First-principles data

formula  system  method  remark  ²H C_Q [MHz]  electric-field-gradient (EFG) asymmetry η
low-density amorphous InGaZnO4 (5.53 g/cm³)  H atom (of a hydroxyl; nearest O at 0.981 and 1.88 Å; its O has In at 2.08 Å (which has 4 O), In at 2.15 Å (5 O)) at an O vacancy holding two H (charge +2; as one H on metal and a hydroxyl; the missing O was bonded to 4 In; nearest metals In at 2.3 Å, In at 2.3 Å, In at 2.3 Å, In at 2.6 Å and Ga at 3.6 Å)  DFT-r2SCAN  such values missed their lab check, which had only other elements; a learned potential made the glass  0.247  0.06